Simulation summary

When Zn on Al's site in Ga7AlAs8 (F-43m) (an ordered alloy, with the pure elements as reservoirs) is calculated with rev-vdW-DF2 with HSE06 band edges (remark: not checked against measurements), the formation energy with Fermi level in mid gap is 0.62 eV and the most stable charge with Fermi level in mid gap is -1 e.
When a Mn interstitial defect in cubic ordered AlSb0.75As0.25 (P-43m, No. 215) (ordered compound, μ_i set to the pure elements) is calculated with r²SCAN+rVV10 with HSE06 band edges (remark: a lower state may be missing; not checked against measurements), the formation energy with Fermi level in mid gap is 1.18 eV and the most stable charge with Fermi level in mid gap is 2 e.
When Te incorporated on the Se sublattice in orthorhombic GeSe (Δμ_i = 0 for all elements, relative to the elemental phases) is calculated with HSE06 hybrid DFT (remark: not checked against measurements), the formation energy with Fermi level in mid gap is 0.49 eV, the most stable charge with Fermi level in mid gap is 0.00 e and the formation energy with Fermi level at valence band top (charge 0) is 0.49 eV.
When Be incorporated on the In sublattice in cubic ordered In0.25Al0.75P (P-43m, No. 215) (ordered compound, μ_i set to the pure elements) is calculated with HSE06 hybrid DFT (remark: not checked against measurements), the formation energy with Fermi level in mid gap is 0.27 eV, the most stable charge with Fermi level in mid gap is -1 e and the formation energy with Fermi level at valence band top (charge -1) is 1.47 eV.
We ran rev-vdW-DF2 with HSE06 band edges on Ti on Ge's site in Ge4Se3S (P-1) (an ordered alloy, on the 2i site with 1 S + 2 Se neighbours at a mean 2.53 Å, with the pure elements as reservoirs) (remark: not checked against measurements) and found that its formation energy with Fermi level in mid gap is -0.57 eV and its most stable charge with Fermi level in mid gap is 1 e.
When a Cr interstitial defect in monoclinic Al7BN8 (Cm, No. 8) (ordered phase of the alloy, optimal growth conditions for incorporation, Cr chemical potential 0 eV relative to its elemental reference) is calculated with r²SCAN with HSE06 band edges (remark: a lower state may be missing; not checked against measurements), the formation energy with Fermi level in mid gap is 3.38 eV.
When Si incorporated on the O sublattice in cubic Sc2O3 (Ia-3, No. 206) (Δμ_i = 0 for all elements, relative to the elemental phases) is calculated with r²SCAN with HSE06 band edges (remark: an unsure finite-size correction; not checked against measurements), the formation energy with Fermi level in mid gap is 6.76 eV and the most stable charge with Fermi level in mid gap is 4 e.
When Co on Sr's site in cubic SrTiO3 (Pm-3m) (with the pure elements as reservoirs) is calculated with rev-vdW-DF2 with HSE06 band edges (remark: not checked against measurements), the formation energy with Fermi level in mid gap is 6.54 eV and the most stable charge with Fermi level in mid gap is 1 e.
We ran HSE06 hybrid DFT on Na on Zn's site in MgZn7Se8 (F-43m) (an ordered alloy, on the 24g site with 4 Se neighbours at a mean 2.46 Å, with the pure elements as reservoirs) (remark: a lower state may be missing; not checked against measurements) and found that its formation energy with Fermi level in mid gap is 0.62 eV, its most stable charge with Fermi level in mid gap is -1 e and its formation energy with Fermi level at valence band top (charge -1) is 1.87 eV.
When a Ru interstitial defect in orthorhombic perovskite ZrPbO3 (Pbam, No. 55) (Δμ_i = 0 for all elements, relative to the elemental phases) is calculated with rev-vdW-DF2 with HSE06 band edges (remark: a lower state may be missing; not checked against measurements), the formation energy with Fermi level in mid gap is 2.80 eV and the most stable charge with Fermi level in mid gap is 1 e.
We ran r²SCAN with HSE06 band edges on Li incorporated on the Ba sublattice in rhombohedral TiBaO3 (R3m, No. 160) (Δμ_i = 0 for all elements, relative to the elemental phases) (remark: not checked against measurements) and found that its formation energy with Fermi level in mid gap is 4.03 eV and its most stable charge with Fermi level in mid gap is -1 e.
When Bi incorporated on the Te sublattice in cubic ordered Mg0.75Cd0.25Te (P-43m, No. 215) (ordered compound, μ_i set to the pure elements) is calculated with HSE06 hybrid DFT (remark: not checked against measurements), the formation energy with Fermi level in mid gap is 2.51 eV, the most stable charge with Fermi level in mid gap is -1 e, the formation energy with Fermi level at valence band top (charge +3) is 1.68 eV, the formation energy with Fermi level at valence band top (charge +2) is 1.83 eV, the formation energy with Fermi level at valence band top (charge +1) is 2.21 eV and the formation energy with Fermi level at valence band top (charge 0) is 2.75 eV.
When Cd incorporated on the Al sublattice in cubic ordered In0.75Al0.25As (P-43m, No. 215) (ordered compound, μ_i set to the pure elements) is calculated with HSE06 hybrid DFT (remark: not checked against measurements), the formation energy with Fermi level in mid gap is 1.34 eV, the most stable charge with Fermi level in mid gap is -1 e and the formation energy with Fermi level at valence band top (charge -1) is 1.86 eV.
We ran HSE06 hybrid DFT on K incorporated on the B sublattice in zinc-blende BP (Δμ_i = 0 for all elements, relative to the elemental phases) (remark: not converged with the cell's size; not checked against measurements) and found that its formation energy with Fermi level in mid gap is 9.54 eV, its most stable charge with Fermi level in mid gap is 0.00 e, its formation energy with Fermi level at valence band top (charge +1) is 8.74 eV, its formation energy with Fermi level at valence band top (charge 0) is 9.54 eV, its formation energy with Fermi level at valence band top (charge -1) is 10.67 eV and its formation energy with Fermi level at valence band top (charge -2) is 12.32 eV.
When Re on Cu's site in Cu2O (Pn-3m) (with the pure elements as reservoirs) is calculated with HSE06 hybrid DFT (remark: a hybrid suits this metal reservoir poorly; not checked against measurements), the formation energy with Fermi level in mid gap is 3.27 eV, the most stable charge with Fermi level in mid gap is 1 e, the formation energy with Fermi level at valence band top (charge +1) is 2.25 eV, the formation energy with Fermi level at valence band top (charge 0) is 3.48 eV and the formation energy with Fermi level at valence band top (charge -1) is 5.35 eV.
When interstitial O in GaAlSb2 (P-4m2) (an ordered alloy, with the pure elements as reservoirs) is calculated with r²SCAN+rVV10 with HSE06 band edges (remark: a lower state may be missing; not checked against measurements), the formation energy with Fermi level in mid gap is -2.06 eV and the most stable charge with Fermi level in mid gap is 0.00 e.
When Ag incorporated on the Mo sublattice in alpha-MoTe2 (Δμ_i = 0 for all elements, relative to the elemental phases) is calculated with rev-vdW-DF2 with HSE06 band edges (remark: not checked against measurements), the formation energy with Fermi level in mid gap is 3.56 eV and the most stable charge with Fermi level in mid gap is 0.00 e.
We ran r²SCAN with HSE06 band edges on Pb on Si's site in ZrSiO4 (I41/amd) (with the pure elements as reservoirs) (remark: not converged with the cell's size; not checked against measurements) and found that its formation energy with Fermi level in mid gap is 9.46 eV and its most stable charge with Fermi level in mid gap is 0.00 e.
We ran rev-vdW-DF2 with HSE06 band edges on H incorporated on the Sb sublattice in tetragonal ordered AlSb0.5As0.5 (P-4m2, No. 115) (ordered compound, μ_i set to the pure elements) (remark: not checked against measurements) and found that its formation energy with Fermi level in mid gap is 1.67 eV and its most stable charge with Fermi level in mid gap is 0.00 e.
When an O interstitial defect in galena (PbS) (Δμ_i = 0 for all elements, relative to the elemental phases) is calculated with HSE06 hybrid DFT (remark: a lower state may be missing; not checked against measurements), the formation energy with Fermi level in mid gap is -0.17 eV, the most stable charge with Fermi level in mid gap is -2 e, the formation energy with Fermi level at valence band top (charge 0) is -0.04 eV and the formation energy with Fermi level at valence band top (charge -2) is 0.64 eV.
We ran HSE06 hybrid DFT on Se incorporated on the O sublattice in rhombohedral TiZrPb2O6 (R3m, No. 160) (9b site, 1 Ti and 1 Zr neighbors at an average distance of 2.05 Å, chemical potentials set to those of the pure elements) (remark: a lower state may be missing; not checked against measurements) and found that its formation energy with Fermi level in mid gap is 4.17 eV, its most stable charge with Fermi level in mid gap is 0.00 e and its formation energy with Fermi level at valence band top (charge 0) is 4.17 eV.
We ran HSE06 hybrid DFT on Si incorporated on the Ga sublattice in cubic ordered Ga0.25Al0.75P (P-43m, No. 215) (ordered compound, μ_i set to the pure elements) (remark: not checked against measurements) and found that its formation energy with Fermi level in mid gap is 0.66 eV, its most stable charge with Fermi level in mid gap is 1 e and its formation energy with Fermi level at valence band top (charge +1) is -0.49 eV.
We ran r²SCAN+rVV10 with HSE06 band edges on a P interstitial defect in monoclinic BiSbTe3 (P2/m, No. 10) (ordered phase of the alloy, optimal growth conditions for incorporation, P chemical potential 0 eV relative to its elemental reference) (remark: an unsure finite-size correction; a lower state may be missing; not checked against measurements) and found that its formation energy with Fermi level in mid gap is 1.95 eV.
When Ga incorporated on the In sublattice in cubic ordered In0.25Al0.75As (P-43m, No. 215) (ordered compound, μ_i set to the pure elements) is calculated with rev-vdW-DF2 with HSE06 band edges (remark: not checked against measurements), the formation energy with Fermi level in mid gap is -0.40 eV and the most stable charge with Fermi level in mid gap is 0.00 e.